DFT results

the surface step RhCl(CO)₂* + B* → Rh(CO)₂* + BCl* on the (111) face of rhodium was studied in rev-vdW-DF2, where its Rh-Cl distance in the transition state (breaking bond) equals 2.28 Å, its Cl-B distance in the transition state (forming bond) equals 2.93 Å, its magnitude of the transition state's imaginary frequency (rigid slab) equals 21 cm-1, its net Bader charge on the adsorbate in the transition state equals -0.05 e and its zero-point correction to the forward barrier equals 0.00 eV.